α-cristobalite SiO2(101) with 4.9 single silanols per nm², band of the bend of CH bonded to two C and Ru (mixed with the C-C stretch of CH bonded to two C and Ru; the highest in wavenumber of 5 such; 2 modes per cell) at the reacting site before the step O-Ru(C5H5)* + H2O + H2O → O-Ru(OH)* + CpH + H2O (earlier: RuCp2 binds at O-H and loses Cp as CpH), 1.6 nm² cell
functional: r²SCAN+rVV10
remark: such values missed their lab check in r2SCAN+rVV10
intensity-weighted average harmonic wavenumber: 1413 1/cm
harmonic vibrational frequency upon H-to-D isotopic substitution: 1293 1/cm

β-Si3N4(0001) covered with NH2 (6.0 nm⁻²) and NH (6.0 nm⁻²), band of the antisymmetric N-H stretch of weakly hydrogen-bonded NH2 bonded to Si (4 modes per cell) at the reacting site before the step Ru(chd)(CO)3 → Ru(chd)(CO)2* + CO (chd = 1,3-cyclohexadiene), simulation cell of 1.5 nm²
functional: r²SCAN+rVV10
remark: such values missed their lab check in r2SCAN+rVV10
intensity-weighted average harmonic wavenumber: 3600 1/cm
harmonic vibrational frequency upon H-to-D isotopic substitution: 2654 1/cm

amorphous InGaZnO4 with 6.9 OH per nm², band of the bend of OH bonded to two Zn (one mode per cell) at the reacting site before the step O-HfCl3* + H2O → O-HfCl2(OH)* + HCl (earlier: HfCl4 binds at O-H and loses Cl as HCl), 1.2 nm² cell
functional: DFT-PBEsol
remark: such values missed their lab check in r2SCAN+rVV10; one small patch, and a learned potential made the glass; other bonds also changed, which the equation doesn't show
harm. freq.: 777 1/cm

adsorbate-free Ru(0001), band of the antisymmetric Si-Cl stretch of Cl bonded to Ru and Si (one mode per cell) at the reacting site after the step SiCl4 → SiCl3* + Cl*, simulation cell of 1.0 nm²
functional: DFT-PBEsol
remark: such values missed their lab check in r2SCAN+rVV10; the product may have lower forms
harm. freq.: 369 1/cm

bare Ir(111), gain peak (mostly the umbrella of CH3 bonded to N) in the infrared difference spectrum (after less before, reacting groups only, field normal to the surface, 20 cm-1 line width) of the step Hf(NMe2)4 → Hf(NMe2)3* + NMe2*, 1.0 nm² cell
functional: r²SCAN+rVV10
remark: such values missed their lab check in r2SCAN+rVV10; the product may have lower forms
harm. freq.: 1447 1/cm

hydroxylated (001)-oriented monoclinic HfO2 surface with 7.6 × 10¹⁴ bridging OH/cm², band of the antisymmetric Hf-O stretch of O bonded to three Hf (the highest in wavenumber of 3 such; one mode per cell) at the reacting site before the step O-H* + (O)2HfCl2* → (O)3HfCl* + HCl (earlier: HfCl4 binds at O-H and loses Cl as HCl, then the grafted group loses Cl as HCl to another O-H; one surface proton had also moved), simulation cell of 1.1 nm²
functional: rev-vdW-DF2
remark: such values missed their lab check in r2SCAN+rVV10
harm. freq.: 737 1/cm

bare GaN(10-10), gain peak (mostly the rock of CH3 bonded to N; the highest in wavenumber of 4 such) in the infrared difference spectrum (after less before, reacting groups only, field normal to the surface, 20 cm-1 line width) of the step Hf(NMe2)4 → Hf(NMe2)3* + NMe2*, simulation cell of 1.0 nm²
functional: r²SCAN+rVV10
remark: the product may have lower forms
harm. freq.: 1272 1/cm